r²SCAN gives orthorhombic OsLiK$_{2}$O$_{6}$ (Fmm2) a magnetization M of 0.00 μB per atom.
optB86b-vdW gives tetragonal CsSrBr$_{3}$ (cesium strontium bromide) (P4/mbm) a V/N of 40.0 A^3/atom.
r²SCAN gives hexagonal Ni$_{2}$Co$_{3}$Y (P6/mmm) an enthalpy of formation of -0.15 eV atom⁻¹.
r²SCAN predicts that orthorhombic MnNiS$_{2}$ (Pmc2$_{1}$) has a calculated density of 3.90 g cm⁻³, a formation energy with respect to competing phases of 72 meV atom⁻¹ and a cohesive energy of the solid of 4.18 eV atom⁻¹.
r2SCAN+rVV10 gives orthorhombic Ga$_{4}$NiGd (Cmcm) a calculated density of 8.17 g cm⁻³, a formation energy with respect to competing phases of 3 meV atom⁻¹, a cohesive energy of the solid of 4.13 eV atom⁻¹ and a total DOS at the Fermi energy of 0.31 per eV per atom.
r²SCAN gives rhombohedral SnLaLiP$_{2}$ (R-3m) an enthalpy of formation of -0.94 eV atom⁻¹.
HSE predicts that monoclinic GaMgLiH$_{6}$ (C2) has a calculated E$_{g}$^dir of 5.23 eV.
r²SCAN predicts that YAs2P3 (P21/m) has a magnetization M of 0.00 μB per atom.
r²SCAN predicts that Mn2NiP2 (P-4m2) has a V/N of 13.6 A^3/atom.
r²SCAN gives triclinic Cu$_{4}$Na$_{5}$O$_{9}$ (P-1) (remark: the magnetic order is undecided) a magnetization M of 0.17 μB per atom.
r²SCAN gives monoclinic La$_{2}$BrCl$_{2}$ (C2/m) an enthalpy of formation of -2.09 eV atom⁻¹.
r2SCAN+U predicts that monoclinic CrCoLu$_{2}$O$_{6}$ (P2$_{1}$/c) has a K$_{0}$ of 212 GPa.